Q: What does r2SCAN+rVV10 give for Ni_4 on bare CoSi2(111) terminated by a Si-Co-Si trilayer (lowest heaped or upright form)?
A: The closest Ni···Ni contact within the cluster is 2.31 Å, the closest contact with a surface Co atom is 2.33 Å, the overall charge state of the cluster from Bader charge analysis is 0.02 e, the net Hirshfeld spin moment of the cluster is 3.5 Bohr magnetons and the cluster–support adhesion energy, E_adh (gas-phase cluster fixed in the adsorbed geometry as reference, positive for binding) is 8.75 eV.